According to LAK ΔSCF on r²SCAN geometries, an O atom (of a hydroxyl; neighbours Ga at 1.94 Å (which has 4 O), Zn at 2.11 Å (4 O), Zn at 2.14 Å (4 O); H at 0.974 Å; 0.97 Å from the defect) at interstitial H (charge +1; as a hydroxyl; nearest metals Ga at 2.4 Å, Zn at 2.5 Å, Zn at 2.6 Å, Ga at 2.8 Å and Ga at 3.1 Å) in gallium zinc oxide (amorphous, 2 Ga per 1 Zn) (remark: a learned potential made the glass; without the cell's charged background, about 0.2 eV higher per unit of positive charge) has an O 1s XPS binding energy shift vs. the mean over O atoms in the defect-free film of 2.50 eV.
At the HSE06 ΔSCF on r²SCAN+rVV10 geometries level, a C atom (in C2H3O2; bonded to 3 H and C) of the adsorbed product of the step OH* + AcOH → OAc* + H2O on hydroxylated hexagonal La<sub>2</sub>O<sub>3</sub>(0001) (10.0 OH/nm²) (surface coverage 0.83 nm⁻²) (remark: not checked against measurements; one of several forms of this termination; the surface is metastable, as it has a lower form; the product may have lower forms; a little less sure, as it converged slowly) shows a C 1s CLS vs. the C site with 3 H and one C as bonded neighbors in gas-phase AcOH of -1.77 eV.
At the rev-vdW-DF2 level, the band of the Si-Cl stretch of Cl bonded to Si (the lower in wavenumber of 2 such; one mode per cell) at the reacting site after the step O-Si(SiCl3)Cl2* + H2O → O-Si(SiCl3)Cl(OH)* + HCl (earlier: Si2Cl6 binds at O-H and loses Cl as HCl; SiCl3 = trichlorosilyl) on amorphous InGaZnO<sub>4</sub> surface with 6.9 OH groups per nm² (1.2 nm² supercell) (remark: not checked against measurements; one small patch, and a learned potential made the glass; the product may have lower forms) shows an infrared intensity per cell for polarization perpendicular to the surface of 13 km/mol.
At the ωB97M-V/SMD//B3LYP-D4 level, the third transition state for Si–N bond cleavage by aqueous HF<sub>2</sub>⁻ in the silicon nitride cluster model SiF<sub>3</sub>-NHSiH<sub>3</sub> (6 further explicit waters, etchant at 1 mol/L, associative path; at this point: 2 H transfers) shows a WBI(Si–N_leaving) of 0.62, an IAO atomic charge at the Si centre of 1.97 e and an IAO atomic charge on the departing N atom of -1.08 e.
According to rev-vdW-DF2 with HSE06 band edges, cobalt substituting for magnesium in ordered Mg<sub>0.125</sub>Zn<sub>0.875</sub>Se (space group #216) (ordered structure, atoms exchanged with the bulk elements) (remark: not checked against measurements) has a defect formation energy E^f for a mid-gap Fermi level of 2.65 eV and a favored charge state for the Fermi level at the gap center of 0.00 e.
At the ωB97M-V//r²SCAN+rVV10 level, hexafluoroacetylacetone (enol) adsorbed on GaN(0001), with OH on three in four of the top Ga atoms and H2O on the rest (non-dissociative adsorption, θ = 0.95 nm⁻²) (remark: not checked against measurements; the slab has an unscreened polarization field; the surface is metastable, as it has a lower form; at best metastable, as a reacted form is lower in r2SCAN+rVV10) shows an E<sub>slab</sub>+ads − E<sub>slab</sub> − E<sub>ads</sub>,free of -0.74 eV.
According to HSE06 + one-dimensional multiphonon theory, scandium substituting for cerium in ceria (CeO<sub>2</sub>) (total magnetization (μB): 1 for q = 0, 0 for q = -1) (remark: from an extrapolated curve; near or past the s-wave limit, so it only shows fast capture; such values missed their lab check badly, and real capture can be far faster) has a hole capture cross section by direct multiphonon emission at room temperature for the defect in charge state -1 of 4.8e-14 cm², a hole capture cross section by direct multiphonon emission at 150 K for the defect in charge state -1 of 9e-14 cm², a hole capture cross section by direct multiphonon emission at 450 K for the defect in charge state -1 of 3.2e-14 cm², a C<sub>p</sub> (300 K, direct multiphonon capture, defect charge q = -1 before capture) of 4.8e-07 cm³/s and a local Arrhenius activation energy of the cross-section for capturing a hole at charge -1, near 300 K of -0.02 eV.
At the HSE06 hybrid DFT level, interstitial O near the interface of Al2SiO5 on GaN(0001) (0.0 Å into the amorphous Al2SiO5 from interface 2, the N face, (000-1), of GaN against Al2SiO5, bonded to 1 Al + 3 Ga at charge +2, bonded to 1 Ga + 2 Si at charge -2) (remark: one site in one model; a metastable level; its depth differs with its charge; this method missed its lab check; includes rebonding) shows a defect level above the GaN VBM for a change of charge from +1 to 0 with atoms frozen in the initial-state geometry of 2.39 eV, an ionic relaxation energy in charge state 0 after a vertical transition from charge state +1 of 2.16 eV and a configuration-coordinate difference ΔQ between the +1 and 0 charge states of 9.0 amu^½ Å.